First-principles data

Q: What does GGA-PBE give for HgLi$_2$O$_2$ [No. 139]?
A: The ΔH$_f$ is -1.39 eV per atom.